Calculated properties

Crystal & Space group & Case & experiment & Theory & Result \\
\hline
Zn2GaSbN4 & P21/c & - & - & r2SCAN+rVV10 & density 6.14 g/cm³; energy above competing phases 53 meV/atom; cohesive energy 3.72 eV/atom \\
SrCuN & P42/mmc, tetragonal & - & - & r²SCAN & density 5.28 g/cm³; energy above competing phases 28 meV/atom; cohesive energy 4.01 eV/atom; states at Fermi level 0.02 per eV per atom \\
LiGdHfO4 & Pnma, orthorhombic & - & - & r2SCAN+rVV10 & density 7.51 g/cm³; energy above competing phases 11 meV/atom; cohesive energy 6.91 eV/atom \\
MoNi4P & Pmma, orthorhombic & - & - & r²SCAN & density 8.85 g/cm³; energy above competing phases 56 meV/atom; cohesive energy 4.86 eV/atom; states at Fermi level 0.93 per eV per atom \\
YRhSe3 & Pnma, orthorhombic & nonmagnetic calculation & - & r2SCAN+rVV10 & density 6.92 g/cm³; cohesive energy 4.98 eV/atom \\
PtTiF7 & P2/c, monoclinic & - & - & r2SCAN+rVV10 & density 5.20 g/cm³; energy above competing phases 50 meV/atom; cohesive energy 4.51 eV/atom \\
AlMo2N5 & P-1 & - & - & r²SCAN & density 4.39 g/cm³; energy above competing phases 144 meV/atom; cohesive energy 5.44 eV/atom; states at Fermi level 0.16 per eV per atom \\
Ca5MgFe4(CO2)2(CO3)12 & P-1, triclinic & - & - & r2SCAN+U & density 2.79 g/cm³; energy above competing phases 13 meV/atom \\
MnIn2Te3Se & Pmm2 & - & - & r2SCAN+rVV10 & density 5.33 g/cm³; energy above competing phases 72 meV/atom; cohesive energy 3.20 eV/atom \\
BaBiSbSe2 & P21/m, monoclinic & - & - & r²SCAN & density 5.87 g/cm³; energy above competing phases 46 meV/atom; cohesive energy 3.46 eV/atom; states at Fermi level 0.03 per eV per atom \\
La2Pd12Si7 & P-3 & - & - & r²SCAN & density 8.57 g/cm³; energy above competing phases 0 meV/atom; cohesive energy 5.08 eV/atom; states at Fermi level 0.33 per eV per atom \\
BeSi2O5 & C2/m, monoclinic & - & - & r2SCAN+rVV10 & density 2.43 g/cm³; energy above competing phases 45 meV/atom; cohesive energy 6.48 eV/atom \\
Ge2ON2 & Cc & - & - & r²SCAN & density 4.65 g/cm³; energy above competing phases 281 meV/atom; cohesive energy 4.41 eV/atom \\
CaTiC & P4/nmm & - & - & r²SCAN & density 2.76 g/cm³; energy above competing phases 432 meV/atom; cohesive energy 5.02 eV/atom; states at Fermi level 0.45 per eV per atom \\
1T-MoS2 & - & - & MoS2 (P63/mmc): cohesive energy 5.13 eV per atom (heats of formation); MoS2 (molybdenite, P63/mmc): density 5.06 g/cm³ & r2SCAN+rVV10 & density 4.96 g/cm³; energy above competing phases 293 meV/atom; cohesive energy 4.75 eV/atom; states at Fermi level 0.36 per eV per atom \\
MgCoRh2 & Fm-3m, cubic & - & - & r²SCAN & density 8.72 g/cm³; energy above competing phases 44 meV/atom; cohesive energy 4.54 eV/atom; states at Fermi level 0.95 per eV per atom \\